hexagonal ordered MoSe$_{0.5}$S$_{1.5}$ (P$\bar{6}$m2) by r2SCAN and r2SCAN+rVV10 → static ε$_r$ 12
ZnCrRhO4 (Imma), at 300 K by r2SCAN+U → κ$_L$ along a in a single 100 nm grain 17 W/(m K), κ$_L$ along b in a single 100 nm grain 20 W/(m K), κ$_L$ along c in a single 100 nm grain 15 W/(m K)
CuSnF6 (C2/c) by r2SCAN meta-GGA → vib. free energy (50 K) 52 meV per atom, vib. free energy (100 K) 50 meV per atom, vib. free energy (200 K) 37 meV per atom, vib. free energy (298 K) 16 meV per atom, vib. free energy (600 K) -88 meV per atom, vib. free energy (1000 K) -282 meV per atom
AgBF4 (Pnma) by r2SCAN meta-GGA (remark: without LO-TO splitting) → highest optical phonon frequency at Γ 1154 cm^-1
hexagonal AlSe (P6$_3$/mmc) by HSE06 + spin-orbit coupling → intrinsic σ/τ along the a axis at 900 K 0.00013 ×10¹⁸ per Ω m s, undoped electrical conductivity over relaxation time along the c axis at 900 K 0.00028 ×10¹⁸ per Ω m s
orthorhombic Al$_2$Te$_2$Se (Imm2), T = 600 K by r2SCAN+rVV10 → frequency ω at which the normalized cumulative κ$_L$ reaches 50% 41 cm^-1, frequency ω at which the normalized cumulative κ$_L$ reaches 90% 94 cm^-1
orthorhombic NiTaB$_2$ (Pnma), free holes by r2SCAN + spin-orbit coupling (remark: The undoped crystal's own electrons and holes change the coefficient by 10 μV/K or more up to 10²¹ per cm³ at 300 K, up to 10²¹ at 600 K and up to 10²¹ at 900 K, and the second set's often at heavier doping and lower temperature too. Those values hang on the overlap, and on giving electrons and holes the same relaxation time. r2SCAN can close a real gap. HSE06 gives these bands no gap) → (PF/τ)_max (300 K) 0.11 ×10¹⁰ W/(m K² s), (PF/τ)_max (600 K) 0.39 ×10¹⁰ W/(m K² s), (PF/τ)_max (900 K) 0.27 ×10¹⁰ W/(m K² s)
ZnGa2Te4 (P-42m), holes by HSE06 + spin-orbit coupling → Seebeck coefficient (1e+18 cm⁻³ doping, 900 K) 633 μV K⁻¹, Seebeck coefficient (1e+19 cm⁻³ doping, 900 K) 448 μV K⁻¹, Seebeck coefficient (1e+20 cm⁻³ doping, 900 K) 258 μV K⁻¹, Seebeck coefficient (1e+21 cm⁻³ doping, 900 K) 109 μV K⁻¹